Computed values

ordered Sn0.8Ge0.2S0.8Se1.2 (#156), under uniaxial strain of +3.6% in the [0001] direction by HSE06+D3 => avg. transverse strain εT -0.118 %
ZrMnZn3Hg (#160), under uniaxial strain of +2.4% in the [0001] direction by PBEsol => avg. transverse strain εT -0.551 %
Ge2SiN4 (#122), under uniaxial strain of +2% in the [001] direction by HSE06 => avg. transverse strain εT -0.710 %
Nb2AlC MAX phase, under uniaxial strain of +3.6% in the [11-20] direction by r2SCAN => avg. transverse strain εT -0.953 %
Pd9CuSn2 (#123), under uniaxial strain of -1% in the [110] direction by r2SCAN => avg. transverse strain εT 0.394 %
Cs5AuO2Te (#123), under uniaxial strain of +0.75% in the [001] direction by HSE06 => avg. transverse strain εT -0.221 %
Cu2CdHfSe4 (#121), under uniaxial strain of +0.5% in the [001] direction by HSE06 => avg. transverse strain εT -0.196 %
Hf6RhPb2 (#189), under uniaxial strain of +1% in the [0001] direction by r2SCAN => avg. transverse strain εT -0.340 %
ZnS (P63mc), +1.5% uniaxial strain along [1-100] by r2SCAN => avg. transverse strain εT -0.421 %
Si5Ge6C (#156), under uniaxial strain of -0.75% in the [0001] direction by r2SCAN => avg. transverse strain εT 0.125 %
TmCuGe (#186), under uniaxial strain of +2.4% in the [11-20] direction by PBEsol => avg. transverse strain εT -1.054 %
Cu5Zn2Ga (#139), under uniaxial strain of +1.2% in the [110] direction by r2SCAN => avg. transverse strain εT -0.602 %